Computed values

Within MACE-MPA-0 (machine-learned potential), a Mg_Zn center in ZnMn6GeN2 (P4/mmm) (substitution level 1/4) is found to have a ΔE_sub of 0.27 eV.

A C_N center (site 1 of 5) in Ga8N5P3 (P3m1) (substitution level 1/15) was studied in LDA (remark: doubtful: it includes the strain energy of another functional's geometry), where its ΔE_sub equals 2.23 eV.

A Cr_Sn center in ordered chalcopyrite zinc tin diphosphide (substitution level 1/8) was studied in r2SCAN+rVV10, where its ΔE_sub equals 0.81 eV.

A Te_Cl center in RbGeF2Cl (P21/m) (substitution level 1/6) was studied in HSE06 (remark: doubtful: it includes the strain energy of another functional's geometry), where its ΔE_sub equals 3.02 eV.

A Si_Al center in L21 AlRu2Nb (substitution level 1/8) was studied in PET-MAD-S 1.6 (machine-learned potential), where its ΔE_sub equals 0.58 eV.

A Ga_Cd center (site 2 of 2) in ordered Cd0.4Zn0.6Te (Cm) (substitution level 1/6) was studied in PET-OMat-S (machine-learned potential), where its ΔE_sub equals 0.69 eV.

Within SevenNet-0 (machine-learned potential), a Bi_Hg center (site 1 of 2) in Zn2Hg2Cd3S7 (Cm) (substitution level 1/6) is found to have a ΔE_sub of -0.15 eV.

As substituting for Se (next to 1 Cu and 1 Nb) in KCu2NbSe4 (Pm) (1 in 16) was studied in HSE06, where its ΔE_sub equals 2.10 eV.

A N_O center in Nb4SrLi3O12 (Im-3) (substitution level 1/24) was studied in r2SCAN+D3(BJ)-ATM, where its ΔE_sub equals 3.25 eV.

A Rh_Co center in Co4IrTi (F-43m) (substitution level 1/16) was studied in r²SCAN (remark: doubtful), where its ΔE_sub equals 0.33 eV.

A Zn_Pt center in PtFe4 (I4/m) (substitution level 1/5) was studied in MACE-MPA-0 (machine-learned potential), where its ΔE_sub equals 0.47 eV.

Within r²SCAN, a Ti_Ta center (next to 10 Co and 2 Rh) in Co8RhTa3 (P2/m) (substitution level 1/6) is found to have a ΔE_sub of -0.18 eV.

In substituting for Ta in NiTa2O6 (P42/mnm) (1 in 8) was studied in LDA (remark: doubtful: it includes the strain energy of another functional's geometry), where its ΔE_sub equals 6.54 eV.

A Zn_Cu center (next to 3 Cu and 3 Si) in Cu4Ca2SiGe (P-3m1) (substitution level 1/16) was studied in PBEsol, where its ΔE_sub equals 0.15 eV.

Within r²SCAN, Se substituting for As (next to 2 Ga and 2 In) in InGa3PAs3 (P1) (1 in 12) (remark: doubtful) is found to have a ΔE_sub of 0.27 eV.

Within MS0, a Pd_Sn center in distrontium stannate (P42/ncm) (substitution level 1/4) (remark: doubtful: it includes the strain energy of another functional's geometry) is found to have a ΔE_sub of 3.47 eV.